Formula	Symmetry	Case	Functional	Remark	Result
Sn4Ge3C	P-43m, no. 215	-	GGA-PBEsol	-	formation enthalpy 0.35 eV/atom
ordered KTa0.5Nb0.5O3	Fm-3m, no. 225	neutral missing tantalum atom (v(Ta)), 40-atom supercell	GGA-PBEsol	doubtful: the moment doesn't fit the electron count, so bands are partly filled on this k-mesh	net spin magnetisation per cell 4.622 Bohr magnetons; highest spin magnetic moment among all atomic sites 0.493 Bohr magnetons